DFT-HSE06 predicts that BaMgO2 (P4/mmm) (remark: doubtful: the cell and its end members may not have kept one structure) has a ΔE_mix vs. Fm-3m MgO and Fm-3m BaO of 663.3 meV/atom.
rigid-ion Morse (force field) predicts that BaMg3O4 (Pm-3m) (remark: doubtful: the cell and its end members may not have kept one structure) has a ΔE_mix vs. Fm-3m MgO and Fm-3m BaO of 584.1 meV/atom.